- tetragonal Ge4 La2 Mn1 Ni3 (P4̄m2, tetragonal): AM05 (remark: doubtful) spin polarisation near the Fermi level 10.46 %
- tetragonal Al4 Ni3 Rh1 (P4/mmm, tetragonal): DFT-PBEsol formation energy -0.8 eV per atom
- BaCa6 (R-3): PET-OMat-S (machine-learned potential) formation energy 0.0 eV per atom
- monoclinic Pd1 Pt5 (C2/m, monoclinic): DFT (r2SCAN) density of states within about 0.2 eV of the Fermi level 1.723 states/eV per atom
- tetragonal Li3 Nb1 O8 (I4̄2m, tetragonal): DFT-PBEsol shear modulus (Hill average) 28.90 GPa, Young's modulus (Hill average) 73.55 GPa, elastic constant C11 146.6 GPa, elastic constant C12 32.72 GPa, elastic constant C13 23.29 GPa
- orthorhombic B1 C1 Ti4 (Imma, orthorhombic), P = 16 GPa: DFT-PBEsol computed band gap 0.0 eV
- trigonal Mg3 S2 Se4 Zn3 (P3m1, trigonal), P = 4 GPa: WC electron effective mass 0.17 electron masses
- hexagonal Co7 Mn1 (P6̄m2, hexagonal): DFT (r2SCAN) magnetic moment 2.0 μB per atom
- rhombohedral Pb4 Se2 Sn1 Te3 (R3m, rhombohedral): DFT (r2SCAN) (remark: doubtful) electron effective mass 0.15 electron masses
- Sc2SO5 (P1), at 5 GPa: CAM-B3LYP computed smallest direct gap 8.767 eV
- trigonal Na2 Nb2 Se3 Te1 (P3m1, trigonal): MACE-MPA-0 (machine-learned potential) bulk modulus 66 GPa
- rhombohedral Cs3 F4 Tl1 (R3m, rhombohedral): hybrid DFT (HSE06) formation energy -2.5 eV per atom
- MgHgGe2P4 (I-4), +2.4% uniaxial strain along [001], other dimensions held: PBEsol+D3 electron effective mass 0.10 electron masses
- trigonal Be2 Hg2 Se1 Te3 (P3m1, trigonal), (101̄0)-plane biaxial strain: +0.8%: HSEsol computed smallest direct gap 0.265 eV
- trigonal Ag1 Au1 In2 Pd2 (P3m1, trigonal), (0001)-plane biaxial strain: +3%: AM05 density of states within about 0.2 eV of the Fermi level 0.378 states/eV per atom
- monoclinic Al1 Ru7 (P2/m, monoclinic): DFT-PBEsol density of states within about 0.2 eV of the Fermi level 1.016 states/eV per atom
- monoclinic Au6 Sn5 (C2/c, monoclinic): DFT-PBEsol formation energy -0.1 eV per atom
- tetragonal Al3 Co1 Cu8 Ti4 (P4/mmm, tetragonal): DFT-PBEsol density of states within about 0.4 eV of the Fermi level 0.772 states/eV per atom, spin polarisation near the Fermi level -9.91 %, shear modulus (Hill average) 57.07 GPa, Young's modulus (Hill average) 151.2 GPa, elastic constant C11 175.0 GPa, elastic constant C12 118.0 GPa
- tetragonal Fe1 Hf2 In1 (P4/mmm, tetragonal): DFT (LDA) computed band gap 0.0 eV
- monoclinic Al5 Pt2 Ti1 (P2/m, monoclinic): DFT (LDA) density of states within about 0.2 eV of the Fermi level 0.557 states/eV per atom
- triclinic C₁₄H₁₈Br₂At₂N₂ (P1̄, triclinic), P = 3 GPa: DFT-PBEsol (remark: doubtful) hole mass (harmonic mean over directions) 1.337 m_e
- tetragonal Ru5 Si4 Ta1 (P4/mmm, tetragonal): MACE-MPA-0 (machine-learned potential) formation energy -0.6 eV per atom
- D019 WCo3 (P63/mmc), +1.2% biaxial strain in the (0001) plane: HSEsol (remark: doubtful) energy relative to the unstrained cell 6.783 meV/atom, mean in-plane stress, positive in tension 7.752 GPa
- InGa2NAsP (Pm), Pm order with 56% unlike pairs: rMS-RPBEl (remark: doubtful: it includes the strain energy of another functional's geometry) formation energy -0.1 eV per atom
- orthorhombic Ga1 Hg2 Pt2 (Immm, orthorhombic): DFT (r2SCAN) density 15.10 g/cm³, mean distance to the nearest neighbour 2.651 Å, lattice constant a 3.991 Å, lattice constant b 5.590 Å, lattice constant c 8.490 Å, mean distance from the Hg site to its 15 nearest neighbours 3.213 Å
- orthorhombic Al3 B5 P1 Sb7 (Pmm2, orthorhombic), uniaxially strained by -2.4% along [100], zero transverse strain: DFT (r2SCAN) density of states within about 0.4 eV of the Fermi level 0.078 states/eV per atom, energy relative to the unstrained cell 6.003 meV/atom, uniaxial stress, positive in tension -3.691 GPa
- Mn2AlIn (P4/mmm): DFT-PBEsol (remark: without LO-TO splitting) highest zone-center phonon 303 cm⁻¹
- tetragonal Au4 Rh1 Sc5 (P4/mmm, tetragonal): DFT-PBEsol volume 18 Å³ per atom
- rhombohedral Na1 S2 Tb1 (R3̄m, rhombohedral): hybrid DFT (HSE06) computed band gap 3.1 eV
- tetragonal Au1 Cd4 Pt3 (P4/mmm, tetragonal): PET-OMAD-S (machine-learned potential) (remark: without LO-TO splitting) highest zone-center phonon 174 cm⁻¹
- monoclinic Ga2 S3 (Cm, monoclinic), uniaxially strained by +1.6% along [001], zero transverse strain: DFT-PBEsol (remark: doubtful) hole mass (harmonic mean over directions) 1.052 m_e
- trigonal Be4 Se5 Te1 Zn2 (P3m1, trigonal): evGW0@r2SCAN computed band gap 3.4 eV